a-In–Ga–Zn–O with cation ratio In:Ga:Zn = 2:1:3, Zn atom (bonded to 4 O at 1.90 to 1.99 Å), quenched structure 7, no defects | DFT-r2SCAN (remark: such values missed their lab check; a learned potential made the glass) | ⁶⁷Zn NQCC (C_Q): 18.4 MHz | quadrupolar asymmetry parameter η_Q: 0.89
amorphous Ga-Zn oxide (Ga:Zn = 2:1), Zn atom (bonded to 3 O and 1 H; to 3 O without the defect; 1.69 Å from the defect) at an O vacancy with one H 2.2 Å away (charge -1; as H on metal; the missing O was bonded to 2 Ga and 1 Zn; the metals nearest to the vacant site are Ga at 1.2 Å, Zn at 1.9 Å, Ga at 2.4 Å, Ga at 2.7 Å and Zn at 3.1 Å) | HSE06 on r²SCAN geometries (remark: such values missed their lab check; a learned potential made the glass; metals trap two of the electrons) | ⁶⁷Zn NQCC (C_Q): -23.4 MHz
a-In–Ga–Zn–O with cation ratio In:Ga:Zn = 1:1:4, Zn atom (with a share of the trapped electrons; neighbours O at 1.97, 2.05 and 2.07 Å; nearest metal Zn at 2.50 Å; 1.58 Å from the defect) at an O vacancy with one H 2.9 Å away (charge -1; as H on metal; the missing O was bonded to 4 Zn; the metals nearest to the vacant site are Zn at 1.1 Å, Zn at 1.6 Å, Zn at 2.2 Å, Zn at 3.2 Å and Zn at 3.3 Å) | HSE06 on r²SCAN geometries (remark: such values missed their lab check; a learned potential made the glass; metals trap two of the electrons, and in HSE06 such forms are almost never as stable as charge +1; includes a lasting rearrangement of the glass) | ⁶⁷Zn NQCC (C_Q): -12.7 MHz | quadrupolar asymmetry parameter η_Q: 0.05
amorphous indium zinc oxide with an atomic In:Zn ratio of 1:3, Zn atom (bonded to 4 O; 2.20 Å from the defect) at an O vacancy (charge +2; the missing O was bonded to 1 In and 3 Zn; nearest metals Zn at 2.2 Å, Zn at 2.2 Å, In at 2.6 Å, Zn at 2.6 Å and Zn at 3.5 Å) | LAK on r²SCAN geometries (remark: such values missed their lab check; a learned potential made the glass) | ⁶⁷Zn NQCC (C_Q): 21.0 MHz
a-In–Ga–Zn–O with cation ratio In:Ga:Zn = 1:4:1, Zn atom (with a share of the trapped electrons; neighbours O at 1.89, 1.96 and 2.49 Å; nearest metal Ga at 2.40 Å; 1.46 Å from the defect) at an O vacancy (charge 0; the missing O was bonded to 1 Ga and 2 Zn; nearest metals Zn at 1.5 Å, Ga at 1.7 Å, Zn at 1.9 Å, Ga at 3.2 Å and In at 3.6 Å) | DFT-r2SCAN (remark: such values missed their lab check; a learned potential made the glass; includes a lasting rearrangement of the glass) | ⁶⁷Zn NQCC (C_Q): 43.2 MHz | quadrupolar asymmetry parameter η_Q: 0.30
amorphous gallium zinc oxide with an atomic Ga:Zn ratio of 1:1, Zn atom (bonded to 4 O; 2.23 Å from the defect) at interstitial H (charge -1; as a hydroxyl; nearest metals Zn at 2.2 Å, Ga at 2.5 Å, Zn at 2.5 Å, Zn at 2.7 Å and Ga at 3.0 Å) | LAK on r²SCAN geometries (remark: such values missed their lab check; a learned potential made the glass; metals trap two of the electrons) | ⁶⁷Zn NQCC (C_Q): 19.0 MHz
amorphous In-Zn oxide (In:Zn = 5:1), Zn atom (bonded to 5 O; 2.13 Å from the defect) at an O vacancy (charge +2; the missing O was bonded to 3 In and 1 Zn; nearest metals Zn at 2.1 Å, In at 2.4 Å, In at 2.5 Å, In at 2.6 Å and In at 3.1 Å) | LAK on r²SCAN geometries (remark: such values missed their lab check; a learned potential made the glass) | ⁶⁷Zn NQCC (C_Q): -37.7 MHz
amorphous In-Zn oxide (In:Zn = 1:1), Zn atom (bonded to 4 O; 3.49 Å from the defect) at an O vacancy (charge +2; the missing O was bonded to 2 In and 2 Zn; nearest metals Zn at 2.4 Å, In at 2.5 Å, Zn at 2.7 Å, In at 2.8 Å and Zn at 2.9 Å) | HSE06 on r²SCAN geometries (remark: such values missed their lab check; a learned potential made the glass; the sign means little, as η is near 1) | ⁶⁷Zn NQCC (C_Q): -16.1 MHz
amorphous InGaZnO4 (cooled at 3 K/ps), Zn atom (with a share of the trapped electrons; neighbours O at 2.01, 2.07 and 2.07 Å; nearest metal Ga at 2.40 Å; 1.41 Å from the defect) at an O vacancy with one H 3.6 Å away (charge -1; as H on metal; the missing O was bonded to 2 In and 1 Zn; the metals nearest to the vacant site are Zn at 1.4 Å, Ga at 1.5 Å, In at 2.4 Å, Zn at 2.9 Å and Zn at 3.5 Å) | HSE06 on r²SCAN geometries (remark: such values missed their lab check; a learned potential made the glass; metals trap two of the electrons, and in HSE06 such forms are almost never as stable as charge +1) | ⁶⁷Zn NQCC (C_Q): -26.3 MHz | quadrupolar asymmetry parameter η_Q: 0.48
amorphous indium zinc oxide with an atomic In:Zn ratio of 1:2, Zn atom (bonded to 4 O; 3.28 Å from the defect) at interstitial H (charge -1; as H on metal; nearest metals Zn at 1.6 Å, Zn at 1.7 Å, In at 2.8 Å, Zn at 2.8 Å and Zn at 3.3 Å) | HSE06 on r²SCAN geometries (remark: such values missed their lab check; a learned potential made the glass; usually not the lowest form at this charge) | ⁶⁷Zn NQCC (C_Q): -23.3 MHz
a-In–Ga–Zn–O with cation ratio In:Ga:Zn = 1:3:2, Zn atom (bonded to 4 O; 3.84 Å from the defect) at an O vacancy holding two H (charge +2; as one H on metal and a hydroxyl; the missing O was bonded to 2 Ga and 2 Zn; nearest metals Zn at 1.5 Å, Ga at 1.9 Å, Zn at 2.2 Å, Ga at 2.3 Å and Ga at 3.3 Å) | LAK on r²SCAN geometries (remark: such values missed their lab check; a learned potential made the glass; the sign means little, as η is near 1) | ⁶⁷Zn NQCC (C_Q): 30.4 MHz
a-In–Ga–Zn–O with cation ratio In:Ga:Zn = 1:3:6, Zn atom (bonded to 4 O; 2.72 Å from the defect) at an O vacancy (charge 0; the missing O was bonded to 1 Ga and 3 Zn; nearest metals Ga at 1.6 Å, Zn at 1.7 Å, Zn at 1.8 Å, Zn at 2.7 Å and Zn at 3.0 Å) | DFT-r2SCAN (remark: such values missed their lab check; a learned potential made the glass) | ⁶⁷Zn NQCC (C_Q): 27.3 MHz | quadrupolar asymmetry parameter η_Q: 0.69
amorphous Ga-Zn oxide (Ga:Zn = 1:5), Zn atom (bonded to 4 O; 3.43 Å from the defect) at an O vacancy holding one H (charge -1; as H on metal; the missing O was bonded to 1 Ga and 3 Zn; nearest metals Zn at 1.6 Å, Zn at 2.2 Å, Zn at 2.2 Å, Ga at 2.3 Å and Zn at 3.3 Å) | HSE06 on r²SCAN geometries (remark: such values missed their lab check; a learned potential made the glass; it may ionize in a larger cell; metals trap two of the electrons, and in HSE06 such forms are almost never as stable as charge +1) | ⁶⁷Zn NQCC (C_Q): 10.3 MHz
amorphous In-Zn oxide (In:Zn = 2:1), Zn atom (bonded to 4 O at 1.95 to 2.16 Å), defect-free, quenched sample 8 | DFT-r2SCAN (remark: such values missed their lab check; a learned potential made the glass) | ⁶⁷Zn NQCC (C_Q): -23.2 MHz | quadrupolar asymmetry parameter η_Q: 0.04
amorphous gallium zinc oxide with an atomic Ga:Zn ratio of 1:2, Zn atom (bonded to 4 O; 3.26 Å from the defect) at interstitial H (charge -1; as H on metal; nearest metals Zn at 1.7 Å, Zn at 1.8 Å, Zn at 1.9 Å, Zn at 2.6 Å and Zn at 3.3 Å) | HSE06 on r²SCAN geometries (remark: such values missed their lab check; a learned potential made the glass; usually not the lowest form at this charge) | ⁶⁷Zn NQCC (C_Q): 20.9 MHz
a-In–Ga–Zn–O with cation ratio In:Ga:Zn = 2:1:2, Zn atom (bonded to 4 O and 1 H; to 4 O without the defect; 1.97 Å from the defect) at an O vacancy with one H 2.2 Å away (charge -1; as H on metal; the missing O was bonded to 3 In and 1 Ga; the metals nearest to the vacant site are Ga at 1.6 Å, In at 2.2 Å, In at 2.5 Å, In at 2.5 Å and Ga at 3.4 Å) | LAK on r²SCAN geometries (remark: such values missed their lab check; a learned potential made the glass; it may ionize in a larger cell; metals trap two of the electrons, and in HSE06 such forms are almost never as stable as charge +1) | ⁶⁷Zn NQCC (C_Q): 25.9 MHz
a-In–Ga–Zn–O with cation ratio In:Ga:Zn = 5:1:6, Zn atom (bonded to 4 O; 2.70 Å from the defect) at interstitial H (charge -1; as a hydroxyl; nearest metals Zn at 2.2 Å, Zn at 2.4 Å, In at 2.5 Å, Zn at 2.7 Å and In at 2.7 Å) | LAK on r²SCAN geometries (remark: such values missed their lab check; a learned potential made the glass; it may ionize in a larger cell; metals trap two of the electrons, and in HSE06 such forms are almost never as stable as charge +1) | ⁶⁷Zn NQCC (C_Q): 36.7 MHz
amorphous In-Ga-Zn oxide (In:Ga:Zn = 5:1:3), Zn atom (bonded to 5 O at 2.02 to 2.17 Å), defect-free, quenched sample 6 | DFT-r2SCAN (remark: such values missed their lab check; a learned potential made the glass) | ⁶⁷Zn NQCC (C_Q): 14.9 MHz | quadrupolar asymmetry parameter η_Q: 0.82
amorphous indium zinc oxide with an atomic In:Zn ratio of 1:5, Zn atom (bonded to 4 O at 1.96 to 2.05 Å), quenched structure 4, no defects | DFT-r2SCAN (remark: such values missed their lab check; a learned potential made the glass) | ⁶⁷Zn NQCC (C_Q): -16.8 MHz | quadrupolar asymmetry parameter η_Q: 0.79
amorphous In-Ga-Zn oxide (In:Ga:Zn = 1:1:2), Zn atom (bonded to 4 O; 3.39 Å from the defect) at an O vacancy holding two H (charge +2; as one H on metal and a hydroxyl; the missing O was bonded to 1 In, 1 Ga and 2 Zn; nearest metals Zn at 2.0 Å, Zn at 2.0 Å, In at 2.2 Å, Ga at 2.4 Å and Zn at 3.4 Å) | DFT-r2SCAN (remark: such values missed their lab check; a learned potential made the glass) | ⁶⁷Zn NQCC (C_Q): -24.7 MHz | quadrupolar asymmetry parameter η_Q: 0.38
amorphous gallium zinc oxide with an atomic Ga:Zn ratio of 5:1, Zn atom (bonded to 4 O; 3.88 Å from the defect) at an O vacancy holding one H (charge +1; as H on metal; the missing O was bonded to 3 Ga; nearest metals Ga at 1.6 Å, Ga at 1.9 Å, Ga at 2.3 Å, Ga at 3.2 Å and Ga at 3.6 Å) | HSE06 on r²SCAN geometries (remark: such values missed their lab check; a learned potential made the glass; includes a lasting rearrangement of the glass) | ⁶⁷Zn NQCC (C_Q): -24.3 MHz
a-In–Ga–Zn–O with cation ratio In:Ga:Zn = 2:3:1, Zn atom (bonded to 4 O; 3.42 Å from the defect) at an O vacancy with one H 2.5 Å away (charge -1; as H on metal; the missing O was bonded to 2 Ga and 1 Zn; the metals nearest to the vacant site are Ga at 1.4 Å, Zn at 1.6 Å, Ga at 2.9 Å, Ga at 3.4 Å and Zn at 3.4 Å) | DFT-r2SCAN (remark: such values missed their lab check; a learned potential made the glass; metals trap two of the electrons, and in HSE06 such forms are almost never as stable as charge +1) | ⁶⁷Zn NQCC (C_Q): 16.9 MHz | quadrupolar asymmetry parameter η_Q: 0.53
amorphous In-Ga-Zn oxide (In:Ga:Zn = 1:2:1), Zn atom (bonded to 5 O; 3.34 Å from the defect) at an O vacancy holding two H (charge 0; as two H on metals; the missing O was bonded to 2 Ga and 1 Zn; nearest metals Ga at 1.7 Å, Zn at 2.6 Å, Ga at 2.6 Å, Ga at 3.1 Å and Ga at 3.1 Å) | DFT-r2SCAN (remark: such values missed their lab check; a learned potential made the glass; includes a lasting rearrangement of the glass) | ⁶⁷Zn NQCC (C_Q): 23.3 MHz | quadrupolar asymmetry parameter η_Q: 0.66